Calculated properties

amorphous Ga-Zn mixed oxide with a molar Ga-to-Zn ratio of 2:1, O atom (bonded to 2 Ga and 1 Zn at 1.84 to 1.92 Å), no defects, quench #8 by LAK on r2SCAN geometries (remark: such values missed their lab check; a learned potential made the glass) => ¹⁷O QCC (C_Q) 5.10 MHz
SiO2 on the {0001} faces of 4H-SiC, C atom (bonded to 1 H at 1.10 Å and 3 Si at 1.86 to 1.87 Å; bonded to the added H; 1.0 Å into the 4H-SiC from the interface at the Si face (0001) of 4H-SiC) at a Si vacancy with added 3 H (charge 0; spin moment 1 μB; 3.1 Å into the 4H-SiC from the interface at the Si face (0001) of 4H-SiC) in a stack by HSE06 ΔSCF (remark: atoms' shifts narrowly missed their lab check; one small model of the interface; the mean of any spin-split line) => C 1s core-level shift relative to the mean binding energy inside defect-free 4H-SiC 0.39 eV
reaction Rh(Cp)* + O* → Rh* + cyclo[CH(O)CHCHCHCH]* on Rh(100) by rev-vdW-DF2 => Rh-C bond length in the transition state (breaking bond) 2.15 Å, forming C-O bond distance at the TS 1.88 Å, magnitude of the imaginary frequency at the transition state in the rigid-slab approximation 435 cm⁻¹, total net Bader charge of the adsorbed species in the TS geometry -0.76 e, ZPVE correction to the forward barrier height -0.10 eV
amorphous In-Ga mixed oxide with a molar In-to-Ga ratio of 1:1, Ga atom (bonded to 4 O; 2.28 Å from the defect) at interstitial H (charge -1; as a hydroxyl; nearest metals Ga at 2.3 Å, Ga at 2.5 Å, In at 2.5 Å, In at 3.2 Å and In at 3.2 Å) by r2SCAN meta-GGA (remark: not checked against measurements; a learned potential made the glass; metals trap two of the electrons, and in HSE06 such forms are almost never as stable as charge +1; includes a lasting rearrangement of the glass; without the cell's charged background, about 0.2 eV higher per unit of positive charge; with the core hole its sign may differ) => ΔE_B(Ga 1s, initial state) with respect to the pristine-film Ga average -0.04 eV, initial-state Ga 1s core-level binding energy shift relative to the same atom in the defect-free structure -0.03 eV
amorphous SiO2 with 4.1 F per nm², etch step (*O)2SiF2 + F(g) → (*O)SiF3 + *O• (F• breaking the Si-O back bond, from the Si side), at a site where one Si atom starts bonded to F at 1.56, F at 1.58, O at 1.60, O at 1.61 Å, 1.45 nm² cell by HSE06-D3(BJ)//r2SCAN+rVV10 with a ωB97M-V cluster correction (remark: r2SCAN+rVV10 missed its lab check on barriers; one patch of a glass that a learned potential made; one site of one small amorphous model; semilocal DFT tends to lower or remove radicals' barriers; the surface is metastable, as it has a lower form) => activation energy E_a, referenced to the adsorbed state 0.22 eV, relative energy of the transition state, with the separated reactants as zero 0.11 eV, reverse activation energy 0.46 eV, highest overall barrier between any state and a later state on the energy profile 0.22 eV
amorphous Ga-Zn oxide (Ga:Zn = 5:1), Ga atom (bonded to 4 O; 3.32 Å from the defect) at an O vacancy holding one H (charge +1; as H on metal; the missing O was bonded to 3 Ga; nearest metals Ga at 1.7 Å, Ga at 1.8 Å, Ga at 2.6 Å, Ga at 3.3 Å and Ga at 3.4 Å) by HSE06 on r2SCAN geometries (remark: such values missed their lab check; a learned potential made the glass; includes a lasting rearrangement of the glass) => ⁷¹Ga NMR quadrupolar coupling parameter C_Q 26.8 MHz
Ta in the fcc-Cu Σ9(111)/(-1-15)[1-10] asymmetric tilt GB, area per solute atom of 1.00 nm² by r2SCAN meta-GGA (remark: only its sign was checked against measurements) => change in ideal work of separation per segregant atom, Rice-Wang thermodynamic model, segregant remaining at its as-fractured site (negative if embrittling) 0.91 eV, ΔW_sep (solute at its as-cleaved surface site) 0.15 J/m2
the reaction AlI* → Al* + I* on Al/Co-terminated CoAl(110) precovered with 5.5 P per nm², 0.91 nm² cell by harmonic transition-state theory on r2SCAN+rVV10//rev-vdW-DF2 (remark: the same calculation in rev-vdW-DF2 missed its lab check on clean surfaces' barriers; the energy of spin polarization is rev-vdW-DF2's; the slab's lower magnetic state isn't used) => log10(k_rev/s⁻¹) at 300 °C, per site at unit coverages 8.7
hafnium oxide (HfO2) [No. 29], Y substituting for Hf adjacent to Zr substituting for Hf (Y_Hf–Zr_Hf), charge 0, spin 1/2, about C1 symmetry, nucleus: Y with 7 O at 2.15 to 2.43 Å, part of the defect, 4.67 Å from the atom with the most spin by HSE06 hybrid DFT (remark: the electron may be partly the host's own) => integrated spin magnetization in the atom's Voronoi volume 0.004 electrons, p contribution to the site's PAW-sphere spin magnetisation 0.006 electrons, N_d↑ − N_d↓ in the atom's PAW sphere 0.001 electrons, f-orbital spin population in the atom's PAW sphere 0.002 electrons
clean GaAs(111)A-(2×2) surface, reaction Zn(CH3)2(g) → ZnCH3* + CH3* (dissociative adsorption; ZnCH3 goes to the As atom and CH3 to the Ga atom) at two bonded surface atoms (bare Ga and bare As), A = 1.66 nm² per surface cell by r2SCAN+rVV10 => Zn-As bond length of the newly formed bond in the product 2.46 Å, C-Ga bond length of the newly formed bond in the product 1.97 Å
amorphous InGaZnO4 with 6.9 OH per nm², band of the Ga-O stretch of OH bonded to Ga (one mode per cell) at the reacting site before the step O-H* + Si2Cl6 → O-Si(SiCl3)Cl2* + HCl (SiCl3 = trichlorosilyl), 1.2 nm² cell by rev-vdW-DF2 (remark: such values missed their lab check in r2SCAN+rVV10; one small patch, and a learned potential made the glass) => band position (harmonic approximation) 641 cm⁻¹
monolayer of TaOF2 isostructural with NbOI2, structure relaxed starting from a polar configuration by r2SCAN+rVV10 (remark: this method missed its lab check; it has no polar well; another form is lower than the polar one) => polar metal displacement d_M along the metal–oxygen chain 0.000 Å
ZrO2:(Sc,H) in the polar Pca2₁ phase, 3.12% cation-site Sc and 1.56% anion-site H, stress-free, Zr31ScO63H SQS supercell, one configuration by r2SCAN+rVV10 => cell volume divided by the number of cation sites 33.85 Å3, average anion off-centering along the polar direction, relative to the fluorite sites 0.286 Å
4H-silicon carbide [No. 186], As substituting for Si adjacent to Mg substituting for Si (As_Si–Mg_Si), 4H polytype, charge 0, spin 1/2, on the quasi-cubic site of Si and the quasi-cubic site of Si, about C1 symmetry, nucleus: Si with 4 C at 1.85 to 1.89 Å, 1.85 Å from the atom with the most spin, the lower in isotropic coupling's size of 2 such by r2SCAN on HSE06 geometries => integrated spin magnetization in the atom's Voronoi volume 0.001 electrons
aqueous-phase scission of the scandium–oxygen bond in ScCl2(H2O)-OSc(OH)2(H2O) (a molecular model for Sc2O3) by HCl, 3 extra explicit H2O, [preassociated etchant] = 1 M, via initial coordination of the entering group to the metal by r2SCAN-D4/SMD//B3LYP-D4 (remark: this method missed its lab check; the change with temperature is unreliable; the metal has fewer neighbors than in many solids, so may react far more easily than its film; the metal may hold too few waters; ωB97M-V's barriers on metals are below measured ones; forms with a further bridge, which can be much lower, were left out) => log10 of the reaction rate per bond in 1/s from the Eyring equation at 80 °C with the preassociated etchant complex at 1 M 5.1
reaction Ni(iPr-amd)2* → Ni(iPr-amd)* + iPr-amd* on Ni/Si-terminated NiSi(111) precovered with 1.3 N(CH3)2 per nm², 1.54 nm² cell, iPr-amd: N,N'-diisopropylacetamidinate by harmonic transition-state theory on rev-vdW-DF2 (remark: this method missed its lab check on clean surfaces' barriers; the layer rearranges into a higher form than its reference, and a lower one may exist; the surface itself rearranges; DFT didn't follow the whole path; may be too fast, as any rise to the separated fragments isn't counted) => log₁₀ of the forward rate constant k_f (s⁻¹) at 200 °C 5.7, log₁₀ of the forward rate constant k_f (s⁻¹) at 300 °C 6.8, log₁₀ of the forward rate constant k_f (s⁻¹) at 400 °C 7.6
zinc-blende Si0.5Ge0.5 [No. 216], Ir substituting for Si (Ir_Si), an ordered alloy, charge 0, spin 1/2, about C3v symmetry, nucleus: Ge with 1 Ir at 2.39 Å and 3 Si at 2.39 Å, 2.39 Å from the atom with the most spin by DD-PBE0 on HSE06 geometries => integrated spin magnetization in the atom's Voronoi volume 0.150 electrons
adsorbate-free Nb(110), reaction WF6 → WF5* + F* (dissociative adsorption), A = 1.23 nm² per surface cell by r2SCAN+rVV10 (remark: other bonds change too) => ZPE correction to the reaction energy, separated reactants → product -0.02 eV
cubic yttrium oxide [No. 206], interstitial Ti diffusion, path: the lowest for long-range travel, charge +4 by HSE06 hybrid DFT (remark: depends on the cell's size; not checked against measurements) => barrier height for migration 1.97 eV, pressure derivative of the migration barrier, dE_m/dP -1.0 Å3, strain derivative of the migration barrier for biaxial strain in the (001) plane (tensile positive), minimum over orientations -172 meV/%, maximum ∂E_m/∂ε_biax over orientations, (001) plane, tensile strain positive 129 meV/%, smallest signed change in migration barrier per unit tensile strain over all orientations, uniaxial stress along [110] -155 meV/%, upper limit over orientations of the slope of hopping barrier versus tensile strain, uniaxial loading along [110] 149 meV/%
the second transition state in the aqueous cleavage of the Si-Si bond of SiF3-SiH2SiH3 (a cluster model of silicon) by HF2⁻, 3 further explicit waters, etchant at 1 mol/L, associative path; at this point: Si-F forms and H transfer by B3LYP-D4/C-PCM => length of the Si–Si bond to the leaving group 2.361 Å, absolute value of the imaginary frequency 150 cm⁻¹, interatomic distance r(Si-F) for the developing bond 2.368 Å, angle between the incoming and leaving groups at the reaction center 78 deg
loss of one O atom from adsorbed CH2CCH2O to the Co(0001) surface, leaving CH2CCH2* and O* by r2SCAN+rVV10//rev-vdW-DF2 (remark: not checked against measurements; the program warned about an electronic state) => energy of reaction with all species adsorbed separately -0.32 eV
MoCl5 + 5/6 Al(CH3)3 → Mo + 5/6 AlCl3 + 5/2 CH3Cl (solid Mo, all other species gaseous) by ωB97M(2) with measured sublimation enthalpies (remark: the same calculation in ωB97M-V missed its lab check) => enthalpy of reaction at 298 K -2.44 eV
a 5-layer stack of MoS2 in AbA BcB CaC AbA BaB stacking, sites lettered from the bottom, anions in capitals by rev-vdW-DF2 (remark: not checked against measurements; this method probably binds layers somewhat too strongly) => interlayer binding energy per van der Waals gap 22.69 meV Å⁻²
reaction in water in which HF, acting with HCl, cleaves the Si–N bond of a Si(CH3)(OH)2-NHSiH3 cluster used to model SiCN, +3 explicit H2O, [preassociated etchant] = 1 M, direct path, no adduct, not the lowest found by ωB97M-V/SMD//B3LYP-D4 (remark: this method missed its lab check; ωB97M-V's Si-N barriers are far below those from measured etch rates) => Gibbs free energy of activation ΔG‡ at 25 °C for the greatest climb from the reactants or any previously reached minimum 23.5 kJ mol⁻¹
hydroxyl-covered (0001) face of alpha-Al2O3 with 15.3 bridged OH groups/nm², band of the O-H stretch of hydrogen-bonded OH bonded to two Al (one mode per cell) at the reacting site before the step O-H* + O-SiMe2(NMe2)* → (O)2SiMe2* + HNMe2 (earlier: SiMe2(NMe2)2 binds at O-H and loses NMe2 as HNMe2), in-plane cell area of 1.4 nm² by r2SCAN+rVV10 => mean length of the bonds involved in the stretch 0.990 Å, axial component of the bond's Cartesian interatomic force constant 34.6 eV/Å², hydrogen-bonding distance r(H···N) 1.68 Å
OH⁻-mediated aqueous cleavage of the Ge-Ge bond of GeH-Ge at a cage corner, in a ten-atom germanium cluster model capped with H mimicking a (111) face, 3 additional explicit water molecules, 1 M etchant, direct pathway without adduct formation by ωB97M-V/C-PCM//B3LYP-D4 (remark: this method missed its lab check) => Gibbs free energy of association of the separated reactants into the reactant complex at 25 °C 42.4 kJ mol⁻¹, relative Gibbs energy ΔG of the intermediate (bond cleaved, incoming group bound to the central atom, 25 °C, separated reactants as zero) 74.0 kJ mol⁻¹, Gibbs free energy of the second transition state (H transfer) relative to the separated reactants at 25 °C 112.3 kJ mol⁻¹, G(product complex) − G(separated reactants) at 25 °C 54.0 kJ mol⁻¹
amorphous In-Ga-Zn-O (In:Ga:Zn = 3:1:2), interstitial H (charge +1) by r2SCAN meta-GGA (remark: not checked against measurements; a learned potential made the glass; without the cell's charged background, about 0.2 eV higher per unit of positive charge; with the core hole its sign may differ; some sites aren't minima in HSE06; some sites include a lasting rearrangement of the glass) => ΔBE(O 1s) (initial state, with defect minus without for the same atoms, mean over non-OH O at r ≤ 4 Å from the defect, 29-site average) 0.07 eV, initial-state O 1s core-electron binding energy shift (ΔCEBE) from the same atoms in the defect-free host, averaged over non-hydroxyl O within 4 Å of the defect, minimum of 29 sites sampled -0.08 eV, initial-state chemical shift of the O 1s binding energy (average for O up to 4 Å from the defect, OH groups excluded, relative to their own defect-free values, upper end of the range over 29 sites) 0.26 eV
silicon nitride wet-etch step in which H2O cleaves the Si-N bond of the model cluster Si(OH)3-NHSiH3 in aqueous solution, model with 6 extra explicit waters, reacting associatively in pure water by r2SCAN-D4/SMD//B3LYP-D4 (remark: this method missed its lab check; the change with temperature is unreliable; ωB97M-V's Si-N barriers are far below those from measured etch rates) => log10 of the per-bond transition state theory rate in s⁻¹ at 80 °C in pure H2O 2.5, log10 of the per-bond transition state theory rate in s⁻¹ at 160 °C in pure H2O 2.7
Rh(CH2CHCH2)(CO)2 adsorbed on the Si-terminated (011) surface of MnP-type RhSi (axes b < a < c) with 7.6 Cl per nm² adsorbed beforehand, in-plane cell area 1.58 nm² by optB88-vdW//rev-vdW-DF2 (remark: the same calculation in rev-vdW-DF2 missed its lab check on clean surfaces; the layer rearranges into a higher form than its reference, and a lower one may exist) => adsorbate binding energy (negative = attractive) -1.08 eV, change in adsorption energy relative to the clean surface (positive = weaker binding) 1.65 eV
short-circuited W(110)/ZrO2(001)/W(110) capacitor with a polar Pca2_1 film, 8 cation planes thick, bcc W strained to fit the film, abrupt single-domain model, polarization counted from cubic fluorite, with 1/2 O added and 1/2 H added for each outermost cation at its top interface by r2SCAN+rVV10 (remark: not checked against measurements) => difference in electron barrier height averaged over both contacts (upward minus downward polarisation) -0.23 eV, energy difference between polarization states (up minus down) 0.09 J/m2, V_top for equally stable P↑ and P↓ states (first order) -0.08 V
amorphous In-Ga-Zn oxide (In:Ga:Zn = 2:3:1), O atom (bonded to 1 Ga and 2 Zn; 2.67 Å from the defect) at an O vacancy holding two H (charge 0; as two H on metals; the missing O was bonded to 2 In and 1 Ga; nearest metals Ga at 1.8 Å, In at 2.1 Å, In at 2.5 Å, Ga at 3.0 Å and Zn at 3.0 Å) by HSE06 on r2SCAN geometries (remark: such values missed their lab check; a learned potential made the glass) => ¹⁷O QCC (C_Q) 5.99 MHz
rutile germanium dioxide, C substituting for O (C_O) by DD-RSH-CAM => nearest-neighbour C–O distance, charge state +6 1.24 Å, C displacement from the ideal lattice site, charge state +6 1.69 Å, nearest-neighbour C–O distance, charge state +4 1.39 Å, C displacement from the ideal lattice site, charge state +4 1.86 Å, nearest-neighbour C–O distance, charge state +2 1.46 Å, C displacement from the ideal lattice site, charge state +2 1.33 Å